Computed values

compound & symmetry & system & method & remark & result \\
\hline
tetragonal Co$_2$FeCr & #123 & point defect V$_\text{Fe}^{0}$, simulation box of 32 atoms & PBEsol+DMFT & doubtful: the result may owe much to the strain of another method's geometry & largest lasting moment of a d shell in the paramagnet 2.404 μB; largest instantaneous moment of a d shell 2.804 μB \\
rhombohedral Zn$_3$CdSe$_2$Te$_2$ & #160 & (11-20) surface, 6.3 Å thick layer & r2SCAN+D4 & - & electron affinity 3.53 eV \\